DFT results

With r2SCAN, we obtain for interstitial H next to interstitial O in alpha-quartz SiO2 (space group P3221) (charge +1, atom: O with 1 O at 1.46 Å and 2 Si at 1.75 to 1.76 Å, bonded to the defect's own O) a ground-state partial charge on oxygen from Bader analysis of -0.99 e and a Bader charge difference Δq of O (defective minus pristine crystal) of 0.63 e.